Simulation summary

## barium titanium oxide (BaTiO₃) in P4mm, No. 99, tetragonal perovskite structure, in tension along [001], other stresses relaxed
r²SCAN results
remark: in r2SCAN the structure is unstable, or nearly so, even before it's strained; the structure may change to another form before the highest stress
ΔV/V_0 at 12.5% tensile strain: 7.2 %
ΔV/V_0 at 15% tensile strain: 8.6 %
ΔV/V_0 at 17.5% tensile strain: 9.9 %
ΔV/V_0 at 20% tensile strain: 11.2 %
ΔV/V_0 at 22.5% tensile strain: 12.5 %
ΔV/V_0 at 25% tensile strain: 13.8 %

## TiO₂ (rutile), (111) film at +3% biaxial strain, space group Cc, the ideal rutile cell's axes a ≤ b, single domain at 0 K and fixed strain
r²SCAN+rVV10 with PBEsol's Born charges and ε∞ results
remark: this method missed its lab check; functionals disagree on how polar it is; the cell is polar, so this may be a frozen ferroelectric's response; undoped rutile TiO2 comes out much too soft
effective out-of-plane k value over ±1 MV/cm: 187
P_ind normal to the film (E = 1 MV/cm, stiffer sense): 14.89 μC cm⁻²
energy density ∫E dP on charging to 1 MV/cm in the stiffer of the two out-of-plane directions: 7.00 J/cm³

## rhombohedral germanium(II) telluride, interstitial Ar
DD-RSH-CAM results
remark: the carriers may be the host's own; a charge may not be stable; a lower state may be missing; the guest may have taken a host atom's site; this method missed its lab check
highest stable charge state: 0.00 e
lowest charge state that is stable: -2 e

## diamond-cubic germanium, substitutional N neighboring substitutional N, at the measured lattice, charge 0, atom: Ge with 1 N at 1.94 Å and 3 Ge at 2.46 to 2.52 Å, 1.9 Å from the defect
r²SCAN results
ground-state partial charge on germanium from Bader analysis: 0.51 e
change in Ge Bader charge relative to the perfect crystal: 0.51 e

## CHCHCCHCHC on the Si-terminated C49-TiSi₂(021) surface (a < c < b)
optB88-vdW//rev-vdW-DF2 results
remark: the same calculation in rev-vdW-DF2 missed its lab check; the surface itself rearranges
E_f (vs. CH₄(g), H₂(g)): 6.07 eV

## antipolar orthorhombic (Pbca) ZrO₂ doped with 6.25 cat.% Cr, charge-compensated by oxygen vacancies on 1.56% of the O sites, fully relaxed, single Zr₃₀Cr₂O₆₃ SQS
GGA-PBEsol results
remark: not checked against measurements
smallest of the three pseudocubic lattice parameters: 5.020 angstrom
median of the three pseudocubic lattice parameters: 5.057 angstrom
largest pseudocubic lattice parameter: 5.220 angstrom

## gaseous Zn(NHMe)⁻, singlet, anion of: (methylamido)zinc
ωB97X-D3(BJ) results
net atomic charge of zinc in the Hirshfeld scheme: -0.44 e
Hirshfeld charge on the methylamido ligand: -0.56 e

## HfO2 in Pca21, C on O's site next to a vacancy of O, charge -1, spin 1/2, on the O site with 3 Hf at a mean 2.10 Å and the O site with 4 Hf at a mean 2.18 Å, about C1 symmetry, nucleus: O with 4 Hf at 2.13 to 2.27 Å, 2.15 Å from the atom with the most spin
r²SCAN on HSE06 geometries results
remark: this charge is never the stable one; the electron may be partly the host's own
¹⁷O quadrupolar coupling constant C_Q: -1.21 MHz
integrated spin magnetization in the atom's Voronoi volume: 0.017 electrons

## wurtzite zinc monoxide, Zn-site Cu neighboring a Zn-site vacancy, charge -2, spin 1/2, about Cs symmetry, nucleus: O with 1 Cu at 1.92 Å and 3 Zn at 1.94 to 1.98 Å, 1.92 Å from the atom with the most spin
r²SCAN on HSE06 geometries results
remark: in a test radical the isotropic part was over 25% off the all-electron value
¹⁷O isotropic hyperfine coupling constant: -14.3 MHz
anisotropic part b of the ¹⁷O hyperfine interaction (A∥ = a_iso + 2b): -9.16 MHz

## Sm-doped tetragonal (P42/nmc) HfO₂ with Sm on 12.5% of cation sites and compensating vacancies on 3.12% of O sites, fully relaxed, single Hf₂₈Sm₄O₆₂ SQS
GGA-PBEsol results
remark: not checked against measurements; the tetragonal cell is distorted, and is tetragonal only on average; nearer to cubic than to tetragonal
average high-frequency dielectric constant ε_∞: 5.08

## Pt_2 cluster on an h-BN monolayer, non-reacted adsorption configuration
GGA-PBEsol results
remark: the same calculation in r2SCAN+rVV10 missed its lab check
energy of the heaped or upright form less the flat-lying form: -0.33 eV

## clean Si(001)-2×1, with its top layer of Ge, reaction Bi (adatom) + Ge (top layer) → Bi (top layer) + Ge (adatom) (an adatom's exchange into the top layer), 2.36 nm² cell
r²SCAN+rVV10 results
remark: not checked against measurements
net energy change on reaction, ΔE: -0.24 eV